mercury cadmium oxide HgCdO2 in C2/m, (100) face; r2SCAN+rVV10; surface energy 0.75 J/m^2
yttrium cadmium sulfide Y4CdS2 in Cmcm, (131) face; r2SCAN+rVV10; surface energy 1.18 J/m^2